First-principles data

Sb(N(CH<sub>3</sub>)<sub>2</sub>)3 + CH<sub>3</sub> → Sb(CH<sub>3</sub>NCH<sub>2</sub>)(N(CH<sub>3</sub>)<sub>2</sub>)2 + CH<sub>4</sub> in the gas phase by ωB97X-D3(BJ) -> Hirshfeld charge of Sb in the first product 0.47 e, newly formed C–H bond distance in product 2 1.10 Å, BO_Mayer(C–H) of the new bond in product 2 1.00, q<sub>Hirshfeld</sub>(C) in product 2 -0.17 e